Computed values

r²SCAN+D3(BJ) gives a sheet of BiSb5Te9 [Cm] (1 layer) a valence band maximum below the vacuum level of 5.1 eV. HSE06@PBE predicts that a (001) surface slab of ZrO2 (t ≈ 14 Å, outermost O atoms replaced with Se) has a valence band maximum below the vacuum level of 6.8 eV.